## clean (0001) face of ruthenium versus the (0001) face of β-Si$_{3}$N$_{4}$ carrying 6.0 OH and 6.0 NH groups per square nanometer, initial uptake of tricarbonyl(trimethylenemethane)ruthenium after the inhibitor butanal (100 Pa; a full layer wherever it stays), precursor pressure at the surface 10 Pa
transition-state theory on r2SCAN+rVV10 (no better than guessing on published processes) results
remark: this method missed its lab check on sticking probabilities; first steps on ideal surfaces, not a film's selectivity; the limits are for a further step that takes 1 s or no time; the slab has a lower form; this approach missed its lab check on selectivity; uptake on Ru(0001) may be too high; uptake on hydroxylated Si3N4 may be too low
lower limit of log10 of the uptake rate on Ru(0001) over that on hydroxylated Si3N4 (350 °C): 2.4
upper limit of log10 of the uptake rate on Ru(0001) over that on hydroxylated Si3N4 (350 °C): 4.8